Calculated properties

Task: estimate the PBEsol result for trigonal ordered CdMnSe0.5Te1.5 (space group #156) (remark: not the ground state).
Answer: magnetization M 1.25 μB/atom